Computed values

Compound & Space group & Case & Method & Result \\
\hline
Nb₃Te₂ (niobium telluride) & C2/m & - & r2SCAN+rVV10 & rigidity modulus 48 GPa; Young's modulus (Y) 125 GPa \\
AgCuHgSnTe4 & I-4 & interstitial H & r2SCAN, against HSE06's band edges & formation energy of H_i⁺ at the VBM 1.23 eV \\